DFT results

At the GGA-PBE level, MgSn<sub>2</sub>Br<sub>6</sub> [P-31m, #162] shows a mean electron mass of 0.34 electron masses.
At the revPBE level, the (100) surface of rutile GeO2 [P42/mnm] (6.7 Å film) shows an ionization potential of 8.3 eV.
According to MACE-MPA-0 (machine-learned potential), AuInSb [Amm2, #38] (remark: doubtful: it relaxed to a cell whose proportions differ from the given one's by over 8%) has an energy of formation of -0.1 eV per atom.
According to PET-OMat-S (machine-learned potential), cadmium incorporated on the gallium sublattice (site 1 of 3) in ordered In<sub>0.25</sub>Ga<sub>0.75</sub>N [P3m1, #156] (1 of 12 replaced) has a substitution energy of 3.1 eV.
At the MACE-MPA-0 (machine-learned potential) level, Al<sub>2</sub>B<sub>4</sub>P<sub>3</sub>N<sub>3</sub> [C2, #5] shows a highest zone-centre vibration of the computed cell of 813.4 cm⁻¹.
According to vdW-DF, BaPbTiSnO<sub>6</sub> [Imm2, #44] has an energy of formation of -2.4 eV per atom.
At the MACE-MPA-0 (machine-learned potential) level, a neutral vacant aluminum site (site 2 of 3) in ordered Ga<sub>0.5</sub>Al<sub>1.5</sub>O<sub>3</sub> [R3, #146] (vs. pure elements, 40 atoms/cell) shows a defect formation energy of 11.8 eV.
At the GGA-PBE level, tellurium incorporated on the selenium sublattice in kieserite-type MgH<sub>2</sub>SeO<sub>5</sub> (1 of 4 replaced) shows a lattice constant a of 7.053 Å, a lattice constant b of 8.395 Å, a lattice constant c of 7.787 Å, a mean distance from the doped site to its 4 nearest neighbours of 1.838 Å and a change in volume per atom of 2.552 %.
At the LDA level, the (010) surface of GaAlSb2 [Cm] (11.0 Å film) shows an electron affinity of 4.1 eV.
According to LDA, InMo [Pm-3m] has a density of states within about 0.4 eV of the Fermi level of 1.175 states/eV per atom, a shear modulus (Hill average) of 55.66 GPa and a Young's modulus (Hill average) of 151.3 GPa.
According to rev-vdW-DF2, a free-standing 2D crystal of ordered Sn<sub>0.5</sub>Ge<sub>0.5</sub>S<sub>0.5</sub>Se<sub>0.5</sub> [Pmc2<sub>1</sub>, #26] (2-layer) (remark: doubtful) has an ionization potential of 5.0 eV.
According to GGA-PBE, the (11-20) facet of YAlO<sub>3</sub> [R-3c, #167] (film thickness 8.0 Å) has an ionization potential of 6.4 eV.